Calculated properties

Crystal & System & Theory & Remark & Reaction energy (from the separated reactants to the separated products) [eV] & Desorption energy of the gaseous product [eV] \\
\hline
AlN(0001), with NH2 on three in four of the top Al atoms and NH3 on the rest, carrying the product of N-H* + Ru(dmpd)2 → N-Ru(dmpd)* + Hdmpd & reaction Ru(dmpd)* + H2 → RuH* + Hdmpd, 1.00 nm² cell & r2SCAN+rVV10 & not checked against measurements; a structure isn't fully relaxed; the polar slab has an unscreened field; the precursor's own reaction is doubtful; the reference surface relaxed to a lower form & 3.13 & 2.71 \\